DFT results

initially bare Ru(10-10), after adsorbing 8.7 O per nm², reaction 1/2 O2(g) → O(surface), 0.92 nm² cell
functional: rev-vdW-DF2//r2SCAN+rVV10
remark: r2SCAN+rVV10 missed its lab check; r2SCAN+rVV10's magnetism here may be an artefact
mean ΔE_rxn from zero up to this coverage: -2.76 eV
mean reaction energy between 6.5 nm⁻² and this coverage: -2.61 eV

F-adsorbed NiAl(110) (θ = 1.1 F/nm², initially adsorbate-free surface), reaction HF(g) → F(surface) + 1/2 H2(g), 0.92 nm² cell
functional: r2SCAN+rVV10
remark: this method missed its lab check
mean ΔE_rxn from zero up to this coverage: -0.98 eV

amorphous InGaZnO4 with 3.4 HBr nm⁻² adsorbed on the clean surface, reaction HBr(g) → HBr(surface, split or whole), 1.16 nm² cell
functional: r2SCAN+rVV10
remark: not checked against measurements; a rebuilt layer, which a real surface needn't reach; one patch of a glass that a learned potential made
mean ΔE_rxn from zero up to this coverage: -2.60 eV
mean reaction energy between 1.7 nm⁻² and this coverage: -2.61 eV

surface formed by adsorbing 3.5 F per nm² on clean NiSi(010) (Miller indices in the Pnma cell whose shortest axis is b), reaction F(g) → F(surface), 1.13 nm² cell
functional: r2SCAN+rVV10
remark: not checked against measurements; the starting surface has a lower form
mean ΔE_rxn from zero up to this coverage: -5.53 eV

initially bare diamond(100), with symmetric dimers (2×1), after adsorbing 11.9 F per nm², reaction 1/2 F2(g) → F(surface), 1.01 nm² cell
functional: HSE06//r2SCAN+rVV10
remark: r2SCAN+rVV10 missed its lab check on metals; r2SCAN+rVV10's magnetism here may be an artefact
mean ΔE_rxn from zero up to this coverage: -3.79 eV
mean reaction energy between 7.9 nm⁻² and this coverage: -3.54 eV

O-decorated MoS2 single layer, 0.7 O adatoms per nm², reaction H2O(g) → O(surface) + H2(g), 1.40 nm² cell
functional: r2SCAN+rVV10
remark: not checked against measurements
mean ΔE_rxn from zero up to this coverage: 1.93 eV

Si(111) terminated with 1 ML H (one per top Si atom) and carrying an extra 6.9 H/nm², reaction H(g) → H(surface), 1.15 nm² cell
functional: HSE06//r2SCAN+rVV10
remark: r2SCAN+rVV10 missed its lab check on metals; a rebuilt layer, which a real surface needn't reach
mean ΔE_rxn from zero up to this coverage: -2.12 eV

HCl-exposed hydroxylated wurtzite ZnO(0001) surface (initially 5.6 bridging OH per nm², 7.4 HCl per nm² adsorbed), reaction HCl(g) → HCl(surface, split or whole), 1.08 nm² cell
functional: HSE06//r2SCAN+rVV10
remark: not checked against measurements; a rebuilt layer, which a real surface needn't reach; the polar slab has an unscreened field
mean ΔE_rxn from zero up to this coverage: -1.42 eV
mean reaction energy between 5.6 nm⁻² and this coverage: -0.38 eV